Simulation summary

Compound; Space group; System; Theory; E_strain [meV atom⁻¹]; Average in-plane normal stress (+ tensile, − compressive) [GPa]
Fe2Mn; P-3m1, #164; -4.5% biaxial strain in the (0001) plane; PET-OMat-S (machine-learned potential); 31.38; -18.12